| crystal | symmetry | system | method | density of states N(E) averaged over approximately E_F ± 0.4 eV [states/eV per atom] |
|---|---|---|---|---|
| CaPt3B | P-6m2 | neutral Pt vacancy, 30-atom cell | PBEsol | 0.232 |
| FeCo2NiB4 | Pm | C substituting for B (site 3 of 4), 1 in 16 | BLYP | 0.408 |